## titanium hafnium oxide glass (Ti0.79Hf0.21O2)
r²SCAN results
remark: a learned potential made the glass
static dielectric constant: 27.6

## AlHfTiTaOx glass (Al:Hf:Ti:Ta = 36:24:22:18)
r2SCAN with HSE06's shift results
remark: a learned potential made the glass
calculated Tauc-plot optical bandgap: 4.23 eV
index of refraction at 633 nm: 2.031